Computed values

Crystal	Symmetry	System	Functional	DOS near E_F (about ±0.4 eV) [states/eV per atom]
Ca2Cu3AlGe4	P-4m2, no. 115	neutral interstitial nitrogen atom (N_i), calculated in a cell of 30 atoms	r²SCAN	0.262